Calculated properties

At the MACE-MPA-0 (machine-learned potential) level, As1 N2 S1 Zr4 (space group P-6m2) shows a Voigt–Reuss–Hill shear modulus of 82.30 GPa, an isotropic Young's modulus in the Voigt–Reuss–Hill (VRH) scheme of 208.6 GPa, an elastic stiffness constant C11 of 235.3 GPa, an elastic stiffness constant C12 of 89.80 GPa, an elastic stiffness constant C13 of 108.5 GPa and an elastic stiffness constant C33 of 268.8 GPa.

According to PET-OMAD-S (machine-learned potential), CaZnGa2Al (space group I-4m2) has a Voigt–Reuss–Hill shear modulus of 37.52 GPa, an isotropic Young's modulus in the Voigt–Reuss–Hill (VRH) scheme of 93.39 GPa, an elastic stiffness constant C11 of 102.0 GPa, an elastic stiffness constant C12 of 34.92 GPa, an elastic stiffness constant C13 of 37.35 GPa and an elastic stiffness constant C33 of 128.8 GPa.

At the GGA-PBEsol level, scandium bismuth oxide (ScBiO4) (space group Cmmm) shows a Voigt–Reuss–Hill shear modulus of 72.72 GPa, an isotropic Young's modulus in the Voigt–Reuss–Hill (VRH) scheme of 189.3 GPa, a Poisson's ratio (Voigt–Reuss–Hill average) of 0.302, a longitudinal wave velocity of the polycrystalline aggregate of 6.117 km s⁻¹ and an aggregate shear-wave velocity V_S of 3.260 km s⁻¹.

According to PET-OMAD-S (machine-learned potential), HfTiZnGa (space group I-4m2) has a Voigt–Reuss–Hill shear modulus of 53.13 GPa, an isotropic Young's modulus in the Voigt–Reuss–Hill (VRH) scheme of 138.2 GPa, an elastic stiffness constant C11 of 182.5 GPa, an elastic stiffness constant C12 of 62.42 GPa, an elastic stiffness constant C13 of 94.78 GPa and an elastic stiffness constant C33 of 171.9 GPa.

According to MACE-MPA-0 (machine-learned potential), manganese nickel copper nitride (MnNi2CuN) (space group P4/mmm) (remark: not the ground state) has a Voigt–Reuss–Hill shear modulus of 82.34 GPa, an isotropic Young's modulus in the Voigt–Reuss–Hill (VRH) scheme of 213.3 GPa, an elastic stiffness constant C11 of 313.5 GPa, an elastic stiffness constant C12 of 127.9 GPa, an elastic stiffness constant C13 of 97.90 GPa and an elastic stiffness constant C33 of 293.1 GPa.

At the PET-OMat-S (machine-learned potential) level, As1 I5 Pb4 (space group C2/m) shows a Voigt–Reuss–Hill shear modulus of 7.08 GPa, an isotropic Young's modulus in the Voigt–Reuss–Hill (VRH) scheme of 17.87 GPa, a Poisson's ratio (Voigt–Reuss–Hill average) of 0.261, a longitudinal wave velocity of the polycrystalline aggregate of 1.897 km s⁻¹, an aggregate shear-wave velocity V_S of 1.078 km s⁻¹ and a Debye temperature from elastic wave velocities of 102.7 K.

According to GGA-PBEsol, CsZnScF6 (space group P312) has a Voigt–Reuss–Hill shear modulus of 12.20 GPa, an isotropic Young's modulus in the Voigt–Reuss–Hill (VRH) scheme of 32.48 GPa, an elastic stiffness constant C11 of 65.00 GPa, an elastic stiffness constant C12 of 36.19 GPa and an elastic stiffness constant C13 of 18.82 GPa.

At the SevenNet-0 (machine-learned potential) level, La6 N2 O2 S3 Se1 (space group Cm) shows a Voigt–Reuss–Hill shear modulus of 30.54 GPa, an isotropic Young's modulus in the Voigt–Reuss–Hill (VRH) scheme of 78.58 GPa, a highest zone-center phonon frequency of the computed cell of 471.5 1/cm, a ΔH_mix relative to La3NOS2 (C2/m) and La3NOSe2 (C2/m) of 8.856 meV/atom, a Poisson's ratio (Voigt–Reuss–Hill average) of 0.286 and a longitudinal wave velocity of the polycrystalline aggregate of 4.341 km s⁻¹.

According to GGA-PBEsol, lutetium rhodium fluoride (LuRhF6) (space group R-3) has a Voigt–Reuss–Hill shear modulus of 21.22 GPa, an isotropic Young's modulus in the Voigt–Reuss–Hill (VRH) scheme of 41.38 GPa, an elastic stiffness constant C11 of 36.70 GPa, an elastic stiffness constant C12 of -17.02 GPa and an elastic stiffness constant C13 of 14.06 GPa.

According to GGA-PBEsol, Ba2SrO3 (space group Cmcm) has a Voigt–Reuss–Hill shear modulus of 33.77 GPa, an isotropic Young's modulus in the Voigt–Reuss–Hill (VRH) scheme of 88.61 GPa, a highest zone-center phonon frequency of the computed cell of 442.7 1/cm, a ΔH_mix relative to BaO (P63/mmc) and SrO (P63/mmc) of 14.32 meV/atom, a Poisson's ratio (Voigt–Reuss–Hill average) of 0.312 and a longitudinal wave velocity of the polycrystalline aggregate of 4.516 km s⁻¹.

At the HSE06 level, the Hf-Fe-Ir-Tl compound HfFeIrTl (space group F-43m) shows a Voigt–Reuss–Hill shear modulus of 101.8 GPa, an isotropic Young's modulus in the Voigt–Reuss–Hill (VRH) scheme of 259.9 GPa, an elastic stiffness constant C11 of 289.8 GPa, an elastic stiffness constant C12 of 145.6 GPa, an elastic stiffness constant C44 of 128.3 GPa and a Poisson's ratio (Voigt–Reuss–Hill average) of 0.276.

At the PET-OMAD-S (machine-learned potential) level, N3 P1 Zr4 (space group Pm-3m) shows a Voigt–Reuss–Hill shear modulus of 104.5 GPa, an isotropic Young's modulus in the Voigt–Reuss–Hill (VRH) scheme of 267.7 GPa, a highest zone-center phonon frequency of the computed cell of 550.4 1/cm, a ΔH_mix relative to ZrP (Fm-3m) and ZrN (Fm-3m) of 295.4 meV/atom, a Poisson's ratio (Voigt–Reuss–Hill average) of 0.281 and a longitudinal wave velocity of the polycrystalline aggregate of 7.132 km s⁻¹.